| Formula | Case | Functional | Remark | Transverse ordinary magnetoresistance Δρ/ρ0 (three-axis mean, B × mean free path = 100 T·nm) [%] | Transverse ordinary magnetoresistance Δρ/ρ0 (three-axis mean, B × mean free path = 1000 T·nm) [%] | Longitudinal orbital MR (three-axis average, field × mean free path = 100 T nm) [%] | Longitudinal orbital MR (three-axis average, field × mean free path = 1000 T nm) [%] |
|---|---|---|---|---|---|---|---|
| Chevrel phase LiMo6S8 | r2SCAN structure | PBEsol + Boltzmann transport with a constant mean free path | not checked against measurements | 2.4 | 52 | 1.6 | 32 |